Calculated properties

We ran rev-vdW-DF2 on Rh2PdAuNi4Ge4 (I4mm) (+1.6% biaxial strain in the (001) plane, other dimensions held) and found that its density of states N(E) averaged over approximately EF ± 0.4 eV is 0.352 states/eV per atom.

When Zr2VCr (R-3m) (on the lattice of Zr2VMo) is calculated with HSE06 hybrid DFT, the density of states N(E) averaged over approximately EF ± 0.4 eV is 0.633 states/eV per atom, the spin polarization P close to the Fermi level is -34.89 % and the largest local spin magnetic moment μ_spin is 3.505 Bohr magnetons.

When the Lu-Ti-Al-Ga compound LuTi2Al3Ga (Fmm2, No. 42) is calculated with GGA-PBEsol, the density of states N(E) averaged over approximately EF ± 0.4 eV is 0.875 states/eV per atom, the shear modulus (VRH average) is 68.74 GPa, the Hill-averaged Young's modulus is 169.0 GPa, the highest zone-center phonon frequency of the computed cell is 382.1 cm^-1, the ΔH_mix relative to LuTi2Ga4 (I4/mmm) and LuTi2Al4 (I4/mmm) is -3.414 meV atom⁻¹ and the polycrystalline Poisson's ratio ν (Hill average) is 0.229.

When Sc4Te7Se (Cm, No. 8) is calculated with HSE06 hybrid DFT, the density of states N(E) averaged over approximately EF ± 0.4 eV is 0.230 states/eV per atom.

We ran GGA-PBEsol on manganese diantimonide (I4/mcm, No. 140) and found that its density of states N(E) averaged over approximately EF ± 0.4 eV is 0.648 states/eV per atom, its spin polarization P close to the Fermi level is -5.71 %, its shear modulus (VRH average) is 31.39 GPa, its Hill-averaged Young's modulus is 82.01 GPa, its single-crystal elastic constant C11 is 134.2 GPa and its single-crystal elastic constant C12 is 25.86 GPa.

We ran WC on Mo3As2P (P-62c, No. 190) and found that its density of states N(E) averaged over approximately EF ± 0.4 eV is 0.456 states/eV per atom.

We ran AM05 on Ta2NbSi (tantalum niobium silicide) (Ama2, No. 40) and found that its density of states N(E) averaged over approximately EF ± 0.4 eV is 0.965 states/eV per atom.

When Co2ScBSi (Fmm2, No. 42) is calculated with r2SCAN meta-GGA, the density of states N(E) averaged over approximately EF ± 0.4 eV is 0.408 states/eV per atom.

We ran r2SCAN meta-GGA on the Ta-Rh-Au compound Ta4Rh3Au (I4/mmm, No. 139) and found that its density of states N(E) averaged over approximately EF ± 0.4 eV is 0.713 states/eV per atom, its highest zone-center phonon frequency of the computed cell is 223.6 cm^-1 and its ΔH_mix relative to TaRh (P4/mmm) and TaAu (P4/mmm) is 8.978 meV atom⁻¹.

When MnNi2CuN (manganese nickel copper nitride) (P4/mmm, No. 123) is calculated with GGA-PBEsol (remark: not the ground state), the density of states N(E) averaged over approximately EF ± 0.4 eV is 0.799 states/eV per atom, the spin polarization P close to the Fermi level is -14.01 % and the largest local spin magnetic moment μ_spin is 2.575 Bohr magnetons.

When the Ir-Rh-Pt compound IrRhPt10 (C2/m, No. 12) is calculated with GGA-PBEsol, the density of states N(E) averaged over approximately EF ± 0.4 eV is 1.486 states/eV per atom, the shear modulus (VRH average) is 89.46 GPa, the Hill-averaged Young's modulus is 243.8 GPa, the highest zone-center phonon frequency of the computed cell is 210.8 cm^-1, the ΔH_mix relative to RhPt5 (Cmmm) and IrPt5 (Cmmm) is -1.786 meV atom⁻¹ and the polycrystalline Poisson's ratio ν (Hill average) is 0.363.

We ran PBEsol+SOC on Sc4NbV3Si4 (scandium niobium vanadium silicide) (I-42m, No. 121) and found that its density of states N(E) averaged over approximately EF ± 0.4 eV is 0.862 states/eV per atom.

When YLuCo4Ge4 (yttrium lutetium cobalt germanide) (Cmmm, No. 65) is calculated with r2SCAN meta-GGA, the density of states N(E) averaged over approximately EF ± 0.4 eV is 0.580 states/eV per atom, the highest zone-center phonon frequency of the computed cell is 315.6 cm^-1 and the ΔH_mix relative to YCo2Ge2 (I4/mmm) and LuCo2Ge2 (I4/mmm) is 1.578 meV atom⁻¹.

When ZrTiPbO2 (zirconium titanium lead oxide) (Cmcm, No. 63) is calculated with HSE06 hybrid DFT, the density of states N(E) averaged over approximately EF ± 0.4 eV is 0.216 states/eV per atom, the spin polarization P close to the Fermi level is 37.62 %, the largest local spin magnetic moment μ_spin is 0.916 Bohr magnetons and the ΔH_mix relative to Zr2PbO2 (I4/mmm) and Ti2PbO2 (I4/mmm) is -10.29 meV atom⁻¹.

When La2SbSe (C2/m) is calculated with r²SCAN+SOC, the density of states N(E) averaged over approximately EF ± 0.4 eV is 0.450 states/eV per atom.

We ran HISS on the Sc-Mn-Ru-Sn compound Sc2MnRu2Sn (C2/m, No. 12) and found that its density of states N(E) averaged over approximately EF ± 0.4 eV is 0.162 states/eV per atom, its spin polarization P close to the Fermi level is 7.60 % and its largest local spin magnetic moment μ_spin is 4.308 Bohr magnetons.

When the Mo-Ru compound Mo2Ru (Fd-3m, No. 227) is calculated with r2SCAN meta-GGA, the density of states N(E) averaged over approximately EF ± 0.4 eV is 0.688 states/eV per atom and the highest zone-center phonon frequency of the computed cell is 369.9 cm^-1.

When SrNbO3 (strontium niobium oxide) (R-3c, No. 167) is calculated with GGA-PBEsol, the density of states N(E) averaged over approximately EF ± 0.4 eV is 0.253 states/eV per atom.

We ran DFT-LDA on Ag2GeS3 (Imm2, No. 44) and found that its density of states N(E) averaged over approximately EF ± 0.4 eV is 0.142 states/eV per atom.

We ran HSE06 hybrid DFT on Nb3Mo3Al2C4 (niobium molybdenum aluminum carbide) (P3m1, No. 156) and found that its density of states N(E) averaged over approximately EF ± 0.4 eV is 0.450 states/eV per atom.

When TaNb5AsSb5 (Imm2) is calculated with GGA-PBEsol, the density of states N(E) averaged over approximately EF ± 0.4 eV is 0.349 states/eV per atom.

When VCrB4 (vanadium chromium boride) (Pmmm, No. 47) is calculated with r²SCAN+SOC, the density of states N(E) averaged over approximately EF ± 0.4 eV is 0.359 states/eV per atom, the largest local spin magnetic moment μ_spin is 2.081 Bohr magnetons and the largest single-atom μ_orb (magnitude) is 0.012 Bohr magnetons.

We ran DFT-LDA on Cr3IrN (chromium iridium nitride) (Pm-3m, No. 221) and found that its density of states N(E) averaged over approximately EF ± 0.4 eV is 1.186 states/eV per atom.

We ran HSE06 hybrid DFT on the Sc-Pd-Ag-Au compound Sc2Pd2AgAu (Amm2, No. 38) and found that its density of states N(E) averaged over approximately EF ± 0.4 eV is 0.445 states/eV per atom and its ΔH_mix relative to ScPdAg (I4mm) and ScPdAu (I4mm) is -6.437 meV atom⁻¹.